PBE0-D3(BJ)/SMD//B3LYP-D4 predicts that the breaking of the silicon-silicon bond in Si(OH)$_{3}$-Si(SiH$_{3}$)$_{3}$ (a molecular model of silicon) by the HF$_{2}$⁻ ion in water (with 3 extra explicit water molecules and 1 M etchant, via an associative route) (remark: this method missed its lab check) has a Gibbs energy barrier at 25 °C (largest rise from the reactants or any minimum reached first) of 50.6 kJ/mol and a log10 of the Eyring rate per bond in s⁻¹ (25 °C, 1 mol/L of etchant) of 3.9. ωB97M-V/SMD//B3LYP-D4 gives the aqueous cleavage of the Si-O bond of SiF3-OZr(OH)3 (a cluster model of a silicate of Zr) by HF2⁻ (3 further explicit waters, etchant at 1 mol/L, an alternative to the lowest path found, associative path) (remark: this method missed its lab check; the metal has fewer neighbors than in many solids, so may react far more easily than its film; the metal may hold too few waters; forms with a further bridge, which can be much lower, were left out) a Gibbs energy barrier at 25 °C (largest rise from the reactants or any minimum reached first) of 62.7 kJ/mol. LC-ωPBE-D3(BJ)/SMD//B3LYP-D4 gives the aqueous cleavage of the Si-Sb bond of SiF3-SbH2 (a cluster model of antimony-doped silicon) by OH⁻ (3 further explicit waters, etchant at 1 mol/L, associative path) (remark: this method missed its lab check) a Gibbs energy barrier at 25 °C (largest rise from the reactants or any minimum reached first) of 44.1 kJ/mol and a log10 of the Eyring rate per bond in s⁻¹ (25 °C, 1 mol/L of etchant) of 5.1. ωB97M-V/SMD//B3LYP-D4 gives the aqueous cleavage of the Si-N bond of Si(OH)3-NHSi(CH3)3 (a cluster model of SiCN) by water (helped by H3PO4) (3 further explicit waters, etchant at 1 mol/L, associative path) (remark: this method missed its lab check; ωB97M-V's Si-N barriers are far below those from measured etch rates) a Gibbs energy barrier at 25 °C (largest rise from the reactants or any minimum reached first) of 31.0 kJ/mol, a log10 of the Eyring rate per bond in s⁻¹ (25 °C, 1 mol/L of etchant) of 7.4 and a log10 of the second-order Eyring rate constant per bond in L mol⁻¹ s⁻¹ (25 °C, dilute limit) of 7.7. PBE0-D3(BJ)/SMD//B3LYP-D4 predicts that the wet-chemical oxidation of the Ge-Ge bond in a GeH$_{2}$(OH)-GeH$_{3}$ cluster representing germanium by aqueous ClO⁻ (multistep oxidation in 1 M etchant with 3 extra explicit solvent waters) (remark: this method missed its lab check; only the oxidant's O transfer was searched, and its Cl transfer may be much faster; ωB97M-V's barriers for Ge and SiGe are far above those from measured etch rates) has a Gibbs energy barrier at 25 °C (largest rise from the reactants or any minimum reached first) of 79.5 kJ/mol and a log10 of the Eyring rate per bond in s⁻¹ (25 °C, 1 mol/L of etchant) of -1.1. ωB97M-V/C-PCM//B3LYP-D4 predicts that H$_{3}$PO$_{4}$-assisted hydrolysis of the Si-O bond in the Si(OH)$_{3}$-OSi(CH$_{3}$)$_{3}$ cluster model of a silylated oxide or low-k film, in aqueous solution (3 extra explicit H2O, [etchant] = 1 M, associative alternative to the lowest pathway found) (remark: this method missed its lab check; a structure keeps a stray imaginary mode; the vibrations don't confirm a saddle) has a Gibbs energy barrier at 25 °C (largest rise from the reactants or any minimum reached first) of 95.5 kJ/mol. ωB97M-V/SMD//B3LYP-D4 predicts that Ti–O bond cleavage in Ti(OH)F$_{2}$-OTi(OH)$_{3}$ (a cluster model of TiO$_{2}$) by HF$_{2}$⁻ in aqueous solution (explicit solvation by 3 extra H2O, etchant conc. 1 M, alternate mechanism to the lowest found, via initial addition of the new ligand to the metal) (remark: this method missed its lab check; the metal has fewer neighbors than in many solids, so may react far more easily than its film; the metal may hold too few waters; ωB97M-V's barriers on metals are below measured ones; forms with a further bridge, which can be much lower, were left out) has a Gibbs energy barrier at 25 °C (largest rise from the reactants or any minimum reached first) of 65.3 kJ/mol. ωB97M-V/SMD//B3LYP-D4 predicts that the aqueous cleavage of the Si-O bond of Si(C(CH3)3)(CH3)2-OSiH3 (a cluster model of a silylated oxide or low-k film) by water (direct mechanism in pure water, no adduct, 3 extra explicit H2O) (remark: this method missed its lab check) has a Gibbs energy barrier at 25 °C (largest rise from the reactants or any minimum reached first) of 159.5 kJ/mol and a log10 of the Eyring rate per bond in s⁻¹ (25 °C, in pure water) of -15.2.